Computed values

Task: estimate the transition-state theory on r2SCAN+rVV10 result for the reaction O-H* + MoF6 → O-MoF5* + HF (with that O pulled off the surface) on OH-covered m-HfO2(-111) (terminal hydroxyls: 2.3 nm⁻², bridging hydroxyls: 2.3 nm⁻²) (1.31 nm² supercell, gas pressure 10 Pa) (remark: this method missed its lab check on sticking probabilities; a lower path may exist; includes a rearrangement of the surface; the adsorbed and transition states count from slightly different forms of the surface; the adsorbed molecule has a nearly broken bond; with estimated vibrations).
Answer: Arrhenius activation energy of the reaction from the adsorbed state (250 °C) 0.65 eV, log10 of the prefactor of the reaction from the adsorbed state in s⁻¹ (250 °C) 13.2 and log10 of the rate constant of the reaction from the adsorbed state in s⁻¹ (250 °C) 6.9